First-principles data

orthorhombic Bi1 Na1 Se2 (space group Fdd2) by r2SCAN+rVV10 -> volume 26.5 Å³ per atom
monoclinic Ga1 P3 Sn1 Zn1 (space group Cm) by DFT-HSE06 -> volume 22.0 Å³ per atom
Ag6CdSb (space group Pmm2) by DFT-r2SCAN -> volume 18.6 Å³ per atom
trigonal Li2 P2 Ti1 (space group P-3m1) by DFT-r2SCAN -> volume 15.5 Å³ per atom